Computed values

- silicon, substitutional Mn (Mn_Si), neutral defect with 3 unpaired electrons: DFT-r2SCAN (remark: rough, as its electronic state depends on the k-points; sensitive to a small gap between the defect's levels) on-site IFC of Mn (softest axis) 8.0 eV/Å², on-site IFC of Mn (intermediate axis) 8.1 eV/Å², Mn self-force constant along the stiffest principal axis 11.5 eV/Å²
- 4H-silicon carbide (space group P6₃mc, hexagonal), Mn interstitial (Mnᵢ), 4H host, defect charge +1: DFT-r2SCAN on-site IFC of Mn (softest axis) 21.9 eV/Å², on-site IFC of Mn (intermediate axis) 31.4 eV/Å², Mn self-force constant along the stiffest principal axis 31.4 eV/Å²
- carbon (space group Fd3̄m, cubic), Mn interstitial (Mnᵢ), q = +1: DFT-PBEsol (remark: from a small supercell, whose images affect the defect strongly; rough, as a distortion around the defect is nearly unstable) on-site IFC of Mn (softest axis) 57.7 eV/Å², on-site IFC of Mn (intermediate axis) 61.8 eV/Å², Mn self-force constant along the stiffest principal axis 61.8 eV/Å²
- wurtzite AlN (space group P63mc), Mn on Al's site, neutral, 4 unpaired electrons: DFT-r2SCAN on-site IFC of Mn (softest axis) 14.8 eV/Å², on-site IFC of Mn (intermediate axis) 14.8 eV/Å², Mn self-force constant along the stiffest principal axis 19.6 eV/Å²
- magnesium oxide, Mn-for-Mg substitution (Mn_Mg), neutral defect with 5 unpaired electrons: DFT-PBEsol on-site IFC of Mn (isotropic) 10.1 eV/Å²